Calculated properties

DFT-r2SCAN run on RbCuPdS5 in P21/m, no. 11 finished: Rb 4p electron count per atom (filled states) = 6.0, mean energy of the filled rubidium 4p states measured from the valence band edge = -10.66 eV, Cu 3d electron count per atom (filled states) = 9.7, mean energy of the filled copper 3d states measured from the valence band edge = -2.19 eV, Pd 4d electron count per atom (filled states) = 9.1, mean energy of the filled palladium 4d states measured from the valence band edge = -2.67 eV
r2SCAN+rVV10 run on Tl2AgScCl6 in R-3, no. 148 finished: Cl 3p electron count per atom (filled states) = 5.5, mean energy of the filled chlorine 3p states measured from the valence band edge = -2.31 eV
DFT-r2SCAN run on Mg2ScHf3N6 in C2/m, no. 12 finished: Sc 3d electron count per atom (filled states) = 1.5, centre of gravity of the occupied Sc 3d states with respect to the Fermi energy = -4.26 eV, Hf 5d electron count per atom (filled states) = 2.1, centre of gravity of the occupied Hf 5d states with respect to the Fermi energy = -5.16 eV, N 2p electron count per atom (filled states) = 4.4, centre of gravity of the occupied N 2p states with respect to the Fermi energy = -4.67 eV
DFT-r2SCAN run on Y5InSn2 in I4/mcm, no. 140 finished: Y 4d electron count per atom (filled states) = 1.9, centre of gravity of the occupied Y 4d states with respect to the Fermi energy = -1.58 eV, In 5s electron count per atom (filled states) = 1.2, centre of gravity of the occupied In 5s states with respect to the Fermi energy = -5.56 eV, In 5p electron count per atom (filled states) = 2.8, centre of gravity of the occupied In 5p states with respect to the Fermi energy = -1.40 eV
r2SCAN+rVV10 run on Na3Fe(NH3)(CN)5·7H2O in P-1, no. 2 finished: N 2p electron count per atom (filled states) = 3.8, mean energy of the filled nitrogen 2p states measured from the valence band edge = -3.86 eV, H 1s electron count per atom (filled states) = 0.4, mean energy of the filled hydrogen 1s states measured from the valence band edge = -7.72 eV
DFT-r2SCAN run on Pd9Cu3B5 in P-62m, no. 189 finished: Pd 4d electron count per atom (filled states) = 9.1, centre of gravity of the occupied Pd 4d states with respect to the Fermi energy = -3.93 eV, Cu 3d electron count per atom (filled states) = 9.8, centre of gravity of the occupied Cu 3d states with respect to the Fermi energy = -2.29 eV, B 2p electron count per atom (filled states) = 2.4, centre of gravity of the occupied B 2p states with respect to the Fermi energy = -4.62 eV
r2SCAN+U run on LaNiPoO6 in C2, no. 5 finished: Po 6p electron count per atom (filled states) = 1.3, mean energy of the filled polonium 6p states measured from the valence band edge = -5.00 eV, O 2p electron count per atom (filled states) = 4.9, mean energy of the filled oxygen 2p states measured from the valence band edge = -2.52 eV
r2SCAN+U run on BiCu6O8 in Fm-3m, no. 225 finished: O 2p electron count per atom (filled states) = 5.1, centre of gravity of the occupied O 2p states with respect to the Fermi energy = -4.37 eV